Simulation summary

| crystal | case | method | remark | result |
|---|---|---|---|---|
| silicon (100)-(2×1) with a single hydrogen on each dimer atom | etch step (*Si)SiCl3 + HCl(g) → *SiH + SiCl4(g) (HCl breaking the last Si-Si back bond; once the site has reacted with 2 HCl), 1.18 nm² supercell | RPBE//r2SCAN+rVV10 | not checked against measurements; includes a rearrangement after desorption; other bonds change too | ΔE_des of the gaseous product -1.91 eV |
| amorphous InGaZnO4 | O atom (of a hydroxyl; neighbours Ga at 2.01 Å (which has 5 O), In at 2.18 Å (4 O); H at 0.986 Å; 0.99 Å from the defect) at interstitial H (charge -1; as a hydroxyl; nearest metals Zn at 2.3 Å, Ga at 2.3 Å, In at 2.6 Å, Ga at 2.7 Å and Ga at 3.2 Å) | r²SCAN | such values missed their lab check; a learned potential made the glass; it may ionize in a larger cell; metals trap two of the electrons, and in HSE06 such forms are almost never as stable as charge +1; includes a lasting rearrangement of the glass | C_Q(¹⁷O) 6.40 MHz; EFG tensor asymmetry 0.45 |
| H⁻ formation from gaseous ReH4 by electron-induced ion-pair dissociation, leaving ReH3⁺ | - | ωB97M-V//ωB97X-D3(BJ) | not checked against measurements | thermodynamic threshold (T = 0 K) 9.78 eV |
| w-ZnO with 4.17% Ga and 2.08% compensating vacancies on the cation sublattice | zero pressure, one Zn45Ga2O48 SQS, single-domain state | r²SCAN | not checked against measurements | piezoelectric stress coefficient e33 1.24 C/m²; piezoelectric stress coefficient e31 -0.71 C/m²; piezoelectric stress coefficient e15 -0.48 C/m²; effective piezoelectric stress coefficient e31,f of a clamped film -1.34 C/m² |
| initially bare Mo(100), after adsorbing 10.1 F per nm² | 0.79 nm² cell | r2SCAN+rVV10 | from a provisional projection; r2SCAN+rVV10's magnetism here may be an artefact | mean ICOHP per F–Mo bond, added F with 2 Mo neighbours -2.75 eV; ICOBI-derived mean bond order of F–Mo bonds formed by added F having 2 Mo in the first coordination shell 0.31 |
| amorphous oxide of Ga and Zn in the atomic ratio 1:1 | O atom (bonded to 3 Ga; 3.51 Å from the defect) at interstitial H (charge -1; as H on metal; nearest metals Zn at 1.6 Å, Ga at 2.2 Å, Ga at 2.4 Å, Ga at 2.9 Å and Ga at 3.0 Å) | r²SCAN | not checked against measurements; a learned potential made the glass; usually not the lowest form at this charge; without the cell's charged background, about 0.2 eV higher per unit of positive charge; with the core hole its sign may differ | initial-state ΔBE(O 1s) vs. the O mean in the defect-free film 0.13 eV; initial-state O 1s core-level shift (CLS) from the same atom's binding energy in the pristine structure 0.01 eV |
| single hydrogen atom at an oxygen vacancy site in amorphous In-Ga-Zn oxide, cation ratio In:Ga:Zn = 3:2:1 | average, 4 sites, each with 2 In + 2 Ga around it | HSE | a learned potential made the glass; not checked against measurements | ΔE_r per H, empty vacancy (charge 0) + H2(g) → filled vacancy (charge +1), Fermi level at the conduction-band minimum, negative = exothermic -0.21 eV |
| bare Cu(111) substrate | ordered monolayer of the phosphonic acid C12H24F3O3P (R-PO(OH)2 → RPO3H* + ½ H2, R = 12,12,12-trifluorododecyl), molecular coverage 4.55 nm⁻², 1 per periodic cell | optB88-vdW on rev-vdW-DF2 geometries | this kind of calculation missed its lab check; such changes were mostly too negative; noisy by about 0.05 eV | work function difference (coated minus uncoated) -0.07 eV |